Calculated properties

According to PBEsol, Nb2CoPd3 in C2 has a density of electronic states g(E) within roughly 0.4 eV on either side of the Fermi level of 0.879 states/eV per atom, a G_Hill of 75.41 GPa, an E_Hill of 203.2 GPa, a highest Gamma-point phonon wavenumber of the calculated cell of 255.6 cm^-1, an energy of mixing ΔE_mix (reference states: NbPd2 and NbCo2, both in space group Immm) of 57.91 meV/atom and a ν_H of 0.347. According to SOGGA, Sr2Mg2Ag4Al3In in Cm has a density of electronic states g(E) within roughly 0.4 eV on either side of the Fermi level of 0.414 states/eV per atom and an energy of mixing ΔE_mix (reference states: SrMgAg2In2 and SrMgAg2Al2, both in space group P-3m1) of 2.512 meV/atom. At the r2SCAN level, NiCo3Si8 in Pm-3m, cubic ((110)-plane biaxial strain: +1.5%) shows a density of electronic states g(E) within roughly 0.4 eV on either side of the Fermi level of 0.281 states/eV per atom, a strain energy per atom of 5.630 meV/atom and an average in-plane stress (tensile positive) of 4.625 GPa. At the r²SCAN+rVV10 level, AuFe2C in C2/m, monoclinic shows a density of electronic states g(E) within roughly 0.4 eV on either side of the Fermi level of 0.569 states/eV per atom, a near-E_F spin polarization of -61.10 % and a largest on-site spin moment of 1.915 μ_B. At the PBEsol level, Cu3CrTeSe3 in R3m, rhombohedral shows a density of electronic states g(E) within roughly 0.4 eV on either side of the Fermi level of 0.353 states/eV per atom, a near-E_F spin polarization of 88.74 %, a G_Hill of 18.14 GPa, an E_Hill of 46.87 GPa, a highest Gamma-point phonon wavenumber of the calculated cell of 321.7 cm^-1 and a largest on-site spin moment of 1.296 μ_B. At the PBEsol level, NiPtCoMn in P-1, triclinic shows a density of electronic states g(E) within roughly 0.4 eV on either side of the Fermi level of 1.256 states/eV per atom, a near-E_F spin polarization of 24.82 % and a largest on-site spin moment of 2.879 μ_B. At the r2SCAN level, Hf6Nb2CrIn3 in Cmmm shows a density of electronic states g(E) within roughly 0.4 eV on either side of the Fermi level of 0.790 states/eV per atom. According to r2SCAN, MoTa2Ti2 in P-1, triclinic has a density of electronic states g(E) within roughly 0.4 eV on either side of the Fermi level of 1.174 states/eV per atom.